Computed values

the reaction Ru(PhEt)(chd)* → Ru(chd)* + PhEt* on Ru(0001) precovered with 10.1 H per nm², 1.59 nm² cell, PhEt: ethylbenzene, chd: 1,3-cyclohexadiene
functional: optB88-vdW//rev-vdW-DF2
remark: the same calculation in rev-vdW-DF2 missed its lab check on clean surfaces' barriers; the search may have missed a lower arrangement of the layer; the path may rise further; any barrier to entering the layer is left out; only an estimate, as no saddle converged
transition-state energy relative to the gas-phase reactant: -0.24 eV

breakdown of Al(CH3)3F already adsorbed on molybdenum (321) into Al(CH3)2F* and CH3*
functional: rev-vdW-DF2
remark: this method missed its lab check; a bond is so stretched that an adsorbate may be little more than its pieces; the barrier may be far too high, as the path may not begin at the reactant's lowest pose; the path may not begin at the reactant's pose
forward barrier E_a,fwd, referenced to the adsorbed reactant: 0.40 eV

InGaZnO4 (amorphous, quench rate = 270 K/ps), O atom (bonded to 2 In, 1 Ga and 1 Zn; to 2 In and 1 Zn without the defect; 3.31 Å from the defect) at interstitial H (charge -1; as a hydroxyl; nearest metals Zn at 2.4 Å, Zn at 2.4 Å, In at 2.5 Å, Ga at 2.6 Å and In at 2.6 Å)
functional: r²SCAN
remark: such values missed their lab check; a learned potential made the glass; metals trap two of the electrons, and in HSE06 such forms are almost never as stable as charge +1
¹⁷O C_Q: -1.23 MHz
η_Q: 0.72

gaseous pentamethoxotantalum (Ta(OMe)5), O atom (bonded to C and Ta; one of 5 alike), isolated molecule
functional: r²SCAN+rVV10
length of the O–C bond: 1.41 Å
length of the O–Ta bond: 1.92 Å

gaseous RuO(OH)2⁻, doublet, anion of: dihydroxooxoruthenium
functional: ωB97M-V//ωB97X-D3(BJ)
change in electronic energy from doublet to quartet: 0.58 eV

germanium-I, Hf_Ge, neutral, Hf relaxed off the site, like an interstitial beside a vacancy, 1e20 defects/cm³
functional: PBEsol (partly with r²SCAN force constants) + T-matrix and Boltzmann transport
remark: the same calculation in r2SCAN missed its lab check; rough, as its electronic state depends on the k-points; the host's gap nearly or wholly closes in this functional; rough, as an atom is too loosely held to be harmonic; sensitive to a small gap between the defect's levels
lattice thermal conductivity at room temperature with defect scattering from the mass difference only: 35.9 W/m·K
phonon thermal conductivity at room temperature with defect-induced force-constant changes but no mass difference: 10.5 W/m·K

orthorhombic Nb1 P1 Se1 (Immm), r2SCAN structure, axes a < b < c
functional: LAK
Sharvin conductance per unit area through the (111) plane: 0.320 ×10¹⁵ S/m²

CCHCHCHCCHC adsorbed on Ni(111)
functional: r²SCAN+rVV10//rev-vdW-DF2
remark: the same calculation in rev-vdW-DF2 missed its lab check
reaction energy of formation from gaseous CH4 and gaseous H2: 8.85 eV

β-Si3N4(0001) with surface densities of 6.0 nm⁻² for OH and 6.0 nm⁻² for NH, ordered monolayer of the silanetriol C11H26O3Si (O-H* + R-Si(OH)3 → O-Si(OH)2R* + H2O, R = undecyl), 2 molecules per nm², 1 per cell
functional: rev-vdW-DF2
remark: this kind of calculation missed its lab check; such changes were mostly too negative; the silanes aren't cross-linked
work function shift ΔΦ on coating (vacuum-level step, excluding band bending): -0.26 eV

the gas-phase reaction Ru(tmm)(CO)3 → Ru(tmm)(CO)2 + CO, tmm: trimethylenemethane
functional: optB88-vdW//PBE0-D3(BJ)
remark: the same calculation in ωB97M-V missed its lab check
reaction enthalpy at 298 K: 191.1 kJ/mol

diamond cubic elemental silicon (Fd-3m), vanadium in an interstitial position, charge +2, 3 unpaired electrons, no free-carrier scattering
functional: HSE06 (partly with r²SCAN force constants) + T-matrix and Boltzmann transport
remark: the same calculation in r2SCAN missed its lab check on dopants that give free carriers; leaves out scattering by the defect's spin or reorientation
critical defect density n_c for a 10% loss of lattice thermal conductivity (LTC) at room temperature: 1.1e+19 cm^-3
critical defect density n_c for a 50% loss of lattice thermal conductivity (LTC) at room temperature: 1.6e+20 cm^-3

Co/Si-terminated CoSi(100) with adsorbed Si2Cl6
functional: rev-vdW-DF2
remark: this method missed its lab check on binding energies; some starts fell apart, so it may be short-lived
ΔG of adsorption at 200 °C and a pressure of 10 Pa, harmonic adsorbate model: -0.36 eV
ΔG of adsorption at 300 °C and a pressure of 10 Pa, harmonic adsorbate model: -0.08 eV
ΔG of adsorption at 400 °C and a pressure of 10 Pa, harmonic adsorbate model: 0.19 eV

gallium-doped Hf0.5Zr0.5O2 in the polar Pca2_1 phase, Ga on 6.25% of cation sites with compensating V_O on 1.56% of O sites, (001) film at -3% biaxial strain, one quasi-random Hf15Zr15Ga2O63 cell
functional: LDA
remark: not checked against measurements
cell parameter a: 5.030 Å
unit-cell parameter b: 4.836 Å
c lattice parameter: 5.118 Å

Cu atom occupying an Ta site in amorphous Ru50Ta50, mean over sites
functional: r²SCAN
remark: not checked against measurements; a learned potential made the glass; only 2 sites gave a value
site-substitution energy against elemental bulk Cu and Ta: 0.97 eV

bare, unpassivated (001) surface of the C54 polymorph of TiSi2, surface Ti atom (bonded to 8 Si, and to F of the adsorbate; 0.1 Å above the adsorbate-free surface's top heavy atom) beside adsorbed atomic F, coverage 0.64 per nm²
functional: r²SCAN ΔSCF on r²SCAN+rVV10 geometries
remark: its lab check passed, but had no case like this; the thin slab distorts; the surface is metastable, as it has a lower form
ΔBE(Ti 2p3/2) vs. the substrate peak: 1.15 eV
initial-state term of ΔE_B(Ti 2p3/2) relative to the substrate line: 1.38 eV
final-state (screening) contribution to the Ti 2p3/2 binding energy shift from the substrate line: -0.23 eV

aqueous cleavage of the As-O bond of As(OH)2-OAs(OH)2 (a cluster model of the native oxide of a III-V compound of As) by water, 3 further explicit waters, in pure water, an alternative to the lowest path found, direct path with no adduct
functional: ωB97M-V/SMD//B3LYP-D4
remark: this method missed its lab check
Gibbs free energy of activation ΔG‡ at 25 °C for the greatest climb from the reactants or any previously reached minimum: 87.1 kJ/mol

aqueous [TiOCl2(OH)(H2O)2]⁻ ion, distorted octahedral, singlet
functional: ωB97M-V/SMD//B3LYP-D4 with no outer waters
HOMO energy: -9.844 eV
E_LUMO (possibly a diffuse state): 0.636 eV
implicit-solvent free energy of solvation: -319.0 kJ/mol
electric dipole moment μ (centre-of-mass origin): 13.49 D

wurtzite gallium mononitride, Cr_Ga, charge +1, spin 1, about C3v symmetry, nucleus: Ga with 4 N at 1.94 to 1.95 Å, 5.52 Å from the atom with the most spin, mean of 3 alike
functional: HSE
remark: the sign means little, as η is near 1
⁶⁹Ga nuclear quadrupole coupling eQV_zz/h: 2.88 MHz
quadrupolar asymmetry parameter η_Q: 0.96

HCl adsorbed on 4H-SiC(0001), with one OH on each top Si atom, coverage 1.02 per nm², intact
functional: RPBE-D3//r²SCAN+rVV10
remark: not checked against measurements; an idealized termination
E_ads (negative for stable adsorption): -0.29 eV

wurtzite AlN with Zn on 25% of the cation sites and Si on 25% of the cation sites, stress-free, one quasi-random Al24Zn12Si12N48 cell, single domain
functional: LDA
remark: not checked against measurements
stiffness matrix element C11: 372 GPa
stiffness matrix element C12: 141 GPa
stiffness matrix element C13: 113 GPa
stiffness matrix element C33: 395 GPa
stiffness matrix element C44: 102 GPa

AlN(10-10), with one OH on each top Al and one H on each top N, after replacing 4.3 OH per nm² by Cl, 0.93 nm² cell
functional: HSE06//r²SCAN+rVV10
remark: the starting surface has a lower form
modification-induced vacuum level shift, measured against the potential deep inside the slab: 1.16 eV

an O vacancy near the interface of SiO2 on the polar faces of 4H-SiC, 4.0 Å into the amorphous SiO2 from interface 1, the Si face, (0001), of 4H-SiC against SiO2, at a site bonded to 2 Si, Fermi level at the VBM of 4H-SiC, against O2 molecules
functional: HISS
remark: one site in one model; not checked against measurements
E^f (q = +1): 6.17 eV
E^f (q = 0): 6.31 eV

the gas-phase protolysis AlCl3 + H2O2 → Al(OOH)Cl2 + HCl
functional: collision-limit rate theory on ωB97M-V//ωB97X-D3(BJ)
remark: this method missed its lab check on rates; no saddle was found, and the real rate may be far lower; a second search found a slower path, over a saddle
log10 of an upper limit on the reaction probability per collision at 100 °C in the high-pressure limit: -1.0
log10 of an upper limit on the reaction probability per collision at 200 °C in the high-pressure limit: -0.9
log10 of an upper limit on the reaction probability per collision at 300 °C in the high-pressure limit: -0.8
log10 of an upper limit on the reaction probability per collision at 400 °C in the high-pressure limit: -0.8

the gas-phase dissociative ionization e⁻ + Ru(CO)4(PF3) → Ru(CO)4 + PF3⁺ + 2 e⁻
functional: B2GP-PLYP-D3(BJ)//ωB97X-D3(BJ)
remark: not checked against measurements
thermodynamic threshold energy at 0 K: 12.83 eV

a-HfO2-coated a-InGaZnO4, In atom (bonded to 5 O at 2.09 to 2.21 Å; 2.5 Å from the defect's centre; 3.7 Å into the amorphous InGaZnO4 from the interface) at interstitial H (charge +1; 5.8 Å into the amorphous InGaZnO4 from the interface) in a stack
functional: PBEsol ΔSCF on HSE06 geometries
remark: atoms' shifts narrowly missed their lab check; one small model of the interface; includes a wider rearrangement of the stack
E_B(In 3d, with defect) − E_B(In 3d, same atom without defect): 0.31 eV
In 3d core-level shift in the initial-state approximation, with respect to the same atom in the absence of the defect: 0.28 eV
final-state (screening) contribution to the In 3d binding energy shift relative to the same atom in the defect-free structure: 0.03 eV

gas-phase reaction GeH3(NHMe) → GeH3 + NHMe
functional: PBE0-D3(BJ)
remark: not checked against measurements
bond dissociation enthalpy at 298 K: 307.0 kJ/mol
ΔS(298 K, 1 bar) for the reaction: 160 J/(mol K)

a free-standing (11-20) film of 6 cation layers cut from α (corundum, R-3c) Al2O3, indexed on a 4.8 × 4.8 × 13.0 Å cell, with 2 × (O replaced by NH) on each face per 36 Å² cell
functional: r²SCAN+rVV10
remark: not checked against measurements
tensile (+) or compressive (−) surface stress along the cell's 5.12 Å axis: -0.80 N/m
surface stress perpendicular to the 5.12 Å cell edge (tensile positive): 1.35 N/m
absolute off-diagonal component of the surface stress tensor, with one axis along the 5.12 Å cell edge: 1.37 N/m

reaction Me-amd* → CH3CNCH3* + CH3N* on Ru/Si-terminated CsCl-type RuSi(110), Me-amd: N,N'-dimethylacetamidinate
functional: harmonic transition-state theory on optB88-vdW//rev-vdW-DF2
remark: the same calculation in rev-vdW-DF2 missed its lab check on barriers
log₁₀ of the forward rate constant k_f (s⁻¹) at 200 °C: -0.9
log₁₀ of the forward rate constant k_f (s⁻¹) at 300 °C: 1.4
log₁₀ of the forward rate constant k_f (s⁻¹) at 400 °C: 3.1
log10 of the site-normalized backward rate constant in s⁻¹ at unit coverages, 300 °C: -0.3

the gas-phase dissociation SbH2(OiPr) → SbH2 + OiPr
functional: CCSD(T)//ωB97X-D3(BJ)
remark: not checked against measurements
D_0: 2.86 eV

orthorhombic silicon carbodiimide nitride (Si2CN4) (Aea2), Cl_i, with the pure elements as reservoirs
functional: rev-vdW-DF2 with HSE06 band edges
remark: a lower state may be missing; not checked against measurements
formation energy ΔE_f with the Fermi level at the center of the bandgap: 0.29 eV
equilibrium charge state for a mid-gap Fermi level: -1 e

cubic wolfram (W) (Im-3m), Te substituting for W at the unstable stacking fault for 1/2[11-1] slip on (112)
functional: PBEsol on r²SCAN geometries
remark: not checked against measurements
E_seg at the site nearest the fault plane, negative for binding: -1.567 eV

hydrolysis of the Si–O bond in SiH2(OH)–OSiH3 (hydrogen silsesquioxane cluster model) in water, 3 further explicit waters, in pure water, associative path
functional: ωB97M-V/SMD//B3LYP-D4
remark: this method missed its lab check
G(reactant complex) − G(separated reactants) at 25 °C: 18.1 kJ/mol
ΔG of the adduct intermediate with respect to the separate reactants at 25 °C: 86.4 kJ/mol
product-complex free energy at 25 °C, referenced to the free reactants: 25.0 kJ/mol